Simulation summary

Calculations on Pb2ZrTiO6 [Fm-3m] with GGA-PBEsol (remark: doubtful) yield a m$_e$* of 0.71 mₑ.